Simulation summary

compound	space group	case	theory	result
Si5C4Ge	Cm, monoclinic	biaxial ε_∥ = +2.4%, (001) plane	PBEsol	maximum first-shell bond length around germanium 2.313 Å; (001) out-of-plane strain -1.447 %
Sn2HfGeSi2N8	Pm, monoclinic	biaxial ε_∥ = -1.6%, (001) plane	LDA	maximum first-shell bond length around germanium 1.912 Å; (001) out-of-plane strain 1.133 %
Sn2SiGe3	Imm2, orthorhombic	biaxial ε_∥ = +0.5%, (001) plane	PBEsol	maximum first-shell bond length around germanium 2.628 Å; (001) out-of-plane strain -0.438 %
SnGeSiN4	Pm, monoclinic	-0.5% axial strain in the [100] direction	PBEsol	maximum first-shell bond length around germanium 1.885 Å; ⟨ε_⊥⟩ 0.125 %